DFT results

HSE06 ΔSCF on r2SCAN geometries predicts that the O atom (of those within 4 Å) whose 1s level changes most at an O vacancy holding one H (charge +1) in amorphous Ga-Zn mixed oxide with a molar Ga-to-Zn ratio of 1:1 (remark: not checked against measurements; a learned potential made the glass; without the cell's charged background, about 0.2 eV higher per unit of positive charge; some sites include a lasting rearrangement of the glass) has a core-level O 1s binding-energy shift (relative to its element's mean in the defect-free film, mean over 24 sites) of 0.31 eV, a core-level O 1s binding-energy shift (relative to its element's mean in the defect-free film, lowest of 24 sites) of -0.57 eV, a core-level O 1s binding-energy shift (relative to its element's mean in the defect-free film, highest of 24 sites) of 0.93 eV, a core-level O 1s binding-energy shift (relative to its element's mean in the defect-free film, mean over the 9 sites where it's bonded to 2 Ga and 1 Zn) of 0.30 eV, a core-level O 1s binding-energy shift (relative to its element's mean in the defect-free film, mean over the 6 sites where it's bonded to 2 Ga and 2 Zn) of 0.44 eV and a core-level O 1s binding-energy shift (relative to its element's mean in the defect-free film, mean over the 4 sites where it's bonded to 3 Ga) of 0.55 eV. r2SCAN+rVV10 on rescaled rev-vdW-DF2 geometries predicts that stepped Mo(321) with one Mo atom at a depth of 0.7 Å replaced by Ir (remark: the same calculation in rev-vdW-DF2 missed its lab check on pure metals) has a substitution energy (Ir taken from solid Ir, Mo returned to solid Mo) of -0.48 eV and a segregation energy (from the like site 4.0 Å deep, negative if this site is favored) of -0.71 eV.